We ran r²SCAN on an H atom (of a hydroxyl; nearest O at 0.993 and 1.77 Å; its O has Ga at 1.87 Å (which has 4 O), In at 2.27 Å (5 O)) at an O vacancy holding two H (charge +2; as one H on metal and a hydroxyl; the missing O was bonded to 3 In and 1 Ga; nearest metals In at 2.1 Å, In at 2.2 Å, Ga at 2.3 Å, In at 2.4 Å and Ga at 3.4 Å) in amorphous InGaZnO4 (remark: such values missed their lab check, which had only other elements; a learned potential made the glass) and found that its C_Q(²H) is 0.215 MHz and its EFG tensor asymmetry is 0.01.